1. Fe4ZrSi2 in Pnnm, (110) face, slab: large: learned potential, on a structure that it relaxed and DFT didn't COOH adsorption energy E_ads by machine-learned force field (MLFF-optimised geometry, not re-optimised with DFT) -1.93 eV, HCOO adsorption energy E_ads by machine-learned force field (MLFF-optimised geometry, not re-optimised with DFT) -3.29 eV, COOH adsorption energy minus HCOO adsorption energy from a machine learning potential on its own optimised structure without DFT reoptimisation 1.355 eV